1. GaAlN₂ (R-3m), (11-20) surface plane, 4.4 Å thick film: DFT-LDA work function 4.73 eV
2. ZrTiN₂ (Pmmn), (0 1 0) surface plane, 6.6 Å thick film: DFT (PBEsol) specific surface energy 1.47 J m⁻²